Calculated properties

Within MACE-MPA-0 (machine-learned potential), BiZrHf (No. 107) is found to have a lowest optical phonon at the zone centre (negative if imaginary) of 96.10 cm⁻¹.
Y5SbBi4 (No. 87) was studied in MACE-MPA-0 (machine-learned potential), where its lowest optical phonon at the zone centre (negative if imaginary) equals 49.65 cm⁻¹.
Within PET-OMAD-S (machine-learned potential), PdHfSi2 (No. 26) is found to have a lowest optical phonon at the zone centre (negative if imaginary) of 51.38 cm⁻¹.
Within DFT-PBEsol, In3Mg2Ca3 (No. 71) is found to have a lowest optical phonon at the zone centre (negative if imaginary) of 52.19 cm⁻¹.
Within PET-MAD-S 1.6 (machine-learned potential), InAg2BaSe4 (No. 121) is found to have a lowest optical phonon at the zone centre (negative if imaginary) of 21.91 cm⁻¹.
Al2MnMo3C2 (No. 156) was studied in DFT-PBEsol, where its lowest optical phonon at the zone centre (negative if imaginary) equals 81.58 cm⁻¹.
Within DFT-PBEsol, Co3Ru2 (No. 71) is found to have a lowest optical phonon at the zone centre (negative if imaginary) of 126.0 cm⁻¹.
Within DFT-PBEsol, L21 SnPd2Hf is found to have a lowest optical phonon at the zone centre (negative if imaginary) of 90.50 cm⁻¹.
Within PET-OMat-S (machine-learned potential), AgAuYCa (No. 216) is found to have a lowest optical phonon at the zone centre (negative if imaginary) of 50.56 cm⁻¹.
Within PET-OMat-S+D3(BJ) (machine-learned potential), SnTiHfS6 (No. 146) is found to have a lowest optical phonon at the zone centre (negative if imaginary) of 46.04 cm⁻¹.
PdTl2Br2Cl4 (I4/mmm) was studied in PET-MAD-S 1.6 (machine-learned potential), where its lowest optical phonon at the zone centre (negative if imaginary) equals 27.22 cm⁻¹.
Within MACE-MPA-0 (machine-learned potential), AgNiSe3 (No. 12) is found to have a lowest optical phonon at the zone centre (negative if imaginary) of 43.38 cm⁻¹.